{"formula": "gamma-CuTi-type AgTi(100) surface", "case": "5.7 Å film", "xc": "RPBE", "remark": "doubtful: it includes the strain energy of another functional's geometry", "surface formation energy [J/m^2]": 1.48}
{"formula": "Zn2Mg3O5(110) surface", "sg": "I4/mmm, no. 139", "case": "4.3 Å film", "xc": "DFT-PBE", "surface formation energy [J/m^2]": 0.74}
{"formula": "Al5In2(11-20) surface", "sg": "R-3m, no. 166", "case": "4.6 Å film", "xc": "optB88-vdW", "remark": "doubtful: it includes the strain energy of another functional's geometry", "surface formation energy [J/m^2]": 0.65}
{"formula": "B2 AlNi(110) surface", "sg": "Pm-3m, no. 221", "case": "12.3 Å film", "xc": "DFT-PBEsol", "remark": "doubtful: it includes the strain energy of another functional's geometry", "surface formation energy [J/m^2]": 1.85}
{"formula": "CuPt-ordered Ga2AsSb(11-20) surface", "case": "6.4 Å film", "xc": "PET-OMAD-S (machine-learned potential)", "surface formation energy [J/m^2]": 0.54}
{"formula": "hcp Co(10-10) surface", "case": "13.0 Å film", "measured": "Co (β (HCP), P63/mmc): mean surface energy = 2.1 J/m²", "xc": "EAM (force field)", "surface formation energy [J/m^2]": 2.41}
{"formula": "CoFeSi4(11-20) surface", "sg": "R-3m, no. 166", "case": "3.8 Å film", "xc": "DFT-PBEsol", "remark": "doubtful", "surface formation energy [J/m^2]": 1.81}
{"formula": "Cu", "sg": "Fm-3m", "case": "(001) surface, 7.1 Å film", "measured": "Cu (Fm-3m): mean surface energy = 1.73 J/m² (at high temperature, in vacuum or inert gas, zero creep)", "xc": "r²SCAN+rVV10", "remark": "doubtful: it includes the strain energy of another functional's geometry", "surface formation energy [J/m^2]": 2.00}